DFT results

r²SCAN+rVV10 gives a cubic La (111)/rhombohedral Al2O3 (0001) junction, fit 2 (remark: this method failed a lab check: work of separation) an ideal work of separation of 2.08 J/m2.